Simulation summary

YbBaPCl [R3m], on the lattice of BaYbPBr by GGA-PBE => average nearest-neighbor distance ⟨dNN⟩ 3.050 Å, mean Cl-site bond distance (CN = 6) 3.358 Å
SnBa3O4, freestanding sheet, on the lattice of Sr3SnO4 by GGA-PBE => average nearest-neighbor distance ⟨dNN⟩ 2.358 Å, thickness t measured between outermost atomic centres 3.117 Å, mean Ba-site bond distance (CN = 5) 2.602 Å
TiMo2N3 [P-3m1], +6.75% shear strain between [0001] and [11-20] by GGA-PBE => average nearest-neighbor distance ⟨dNN⟩ 2.095 Å, minimum first-shell distance around Mo 2.118 Å, maximum first-shell bond length around molybdenum 2.251 Å
Pb6SiO8 [P63mc], on the lattice of Sn6SiO8 by GGA-PBEsol => average nearest-neighbor distance ⟨dNN⟩ 1.996 Å, mean Pb-site bond distance (CN = 2) 2.180 Å
RuGe [P213], on the lattice of RuSi by GGA-PBE => average nearest-neighbor distance ⟨dNN⟩ 2.427 Å, mean Ge-site bond distance (CN = 13) 2.725 Å
NbRbF3 [Pm-3m], +2.4% uniaxial strain along [110], other dimensions held by GGA-PBE => average nearest-neighbor distance ⟨dNN⟩ 2.369 Å, minimum first-shell distance around Rb 3.080 Å, maximum first-shell bond length around rubidium 3.154 Å
Ga3NSb2 [Immm], on the lattice of In3NSb2 by rev-vdW-DF2 => average nearest-neighbor distance ⟨dNN⟩ 2.491 Å, mean Ga-site bond distance (CN = 2) 2.326 Å
ZrSn2SiO6 [Amm2], on the lattice of Ge2ZrSiO6 by r2SCAN meta-GGA => average nearest-neighbor distance ⟨dNN⟩ 1.868 Å, mean Sn-site bond distance (CN = 5) 2.363 Å
Al12Mo2NbTa [Pmmm], -3.6% uniaxial strain along [100], other dimensions held by r2SCAN meta-GGA => average nearest-neighbor distance ⟨dNN⟩ 2.636 Å, minimum first-shell distance around Mo 2.581 Å, maximum first-shell bond length around molybdenum 2.878 Å
Sn2PbCaO6 [P4/mmm], on the lattice of CaPbTi2O6 by GGA-PBEsol => average nearest-neighbor distance ⟨dNN⟩ 2.094 Å, mean Sn-site bond distance (CN = 6) 1.942 Å
ZnCd2SeTe2 [Imm2], +2.25% shear strain between [010] and [001] by DFT-LDA => average nearest-neighbor distance ⟨dNN⟩ 2.612 Å, minimum first-shell distance around Cd 2.622 Å, maximum first-shell bond length around cadmium 2.753 Å
MoMnCN [P-6m2], +1.12% shear strain between [0001] and [1-100] by GGA-PBEsol => average nearest-neighbor distance ⟨dNN⟩ 2.060 Å, minimum first-shell distance around N 2.073 Å, maximum first-shell bond length around nitrogen 2.117 Å
Li2CoMn3O8 [R3m], +1% biaxial strain in the (0001) plane, other dimensions held by GGA-PBEsol => average nearest-neighbor distance ⟨dNN⟩ 1.895 Å, minimum first-shell distance around Co 1.888 Å, maximum first-shell bond length around cobalt 1.962 Å
NbTeSe, sheet by GGA-PBEsol => average nearest-neighbor distance ⟨dNN⟩ 2.647 Å, thickness t measured between outermost atomic centres 3.486 Å, lattice parameter a 3.526 Å, mean Te-site bond distance (CN = 3) 2.790 Å
GePS3 [Pc], on the lattice of SnPS3 by r2SCAN+rVV10 => average nearest-neighbor distance ⟨dNN⟩ 2.114 Å, average first-shell bond length around the Ge site 2.584 Å
Al2PAs [R-3m], +2% biaxial strain in the (0001) plane, other dimensions held by GGA-PBE => average nearest-neighbor distance ⟨dNN⟩ 2.603 Å, minimum first-shell distance around P 2.578 Å, maximum first-shell bond length around phosphorus 2.578 Å
NbScPS2 [R3m], -1.5% biaxial strain in the (0001) plane, other dimensions held by PBE+D3(BJ) => average nearest-neighbor distance ⟨dNN⟩ 2.472 Å, minimum first-shell distance around P 2.510 Å, maximum first-shell bond length around phosphorus 2.635 Å
Co3Mn [P4/mmm], +2% biaxial strain in the (001) plane, other dimensions held by GGA-PBEsol => average nearest-neighbor distance ⟨dNN⟩ 2.450 Å, minimum first-shell distance around Co 2.438 Å, maximum first-shell bond length around cobalt 2.486 Å
chalcopyrite CuInSe2 [I-42d], +2.25% shear strain between [100] and [001] by r2SCAN meta-GGA => average nearest-neighbor distance ⟨dNN⟩ 2.470 Å, minimum first-shell distance around Cu 2.420 Å, maximum first-shell bond length around copper 2.427 Å
WSSe [P-6m2], on the lattice of ReSSe by PBE+D3(BJ) => average nearest-neighbor distance ⟨dNN⟩ 2.464 Å, mean W-site bond distance (CN = 6) 2.464 Å
novgorodovaite (CaCH2O3Cl), +2% biaxial strain in the (001) plane, other dimensions held by r2SCAN meta-GGA => average nearest-neighbor distance ⟨dNN⟩ 1.427 Å, minimum first-shell distance around C 1.264 Å, maximum first-shell bond length around carbon 1.264 Å
zirconium disulfide (ZrS2), freestanding sheet, +1% biaxial strain in its plane by GGA-PBEsol => average nearest-neighbor distance ⟨dNN⟩ 2.557 Å, thickness t measured between outermost atomic centres 2.865 Å, minimum first-shell distance around S 2.557 Å, maximum first-shell bond length around sulfur 2.557 Å
ReMoW2S8 [P-6m2], +3% shear strain between [1-100] and [0001] by PBE+D3(BJ) => average nearest-neighbor distance ⟨dNN⟩ 2.400 Å, minimum first-shell distance around S 2.389 Å, maximum first-shell bond length around sulfur 2.411 Å
TaSe2, sheet by GGA-PBEsol => average nearest-neighbor distance ⟨dNN⟩ 2.587 Å, thickness t measured between outermost atomic centres 3.341 Å, lattice parameter a 3.421 Å, mean Se-site bond distance (CN = 3) 2.587 Å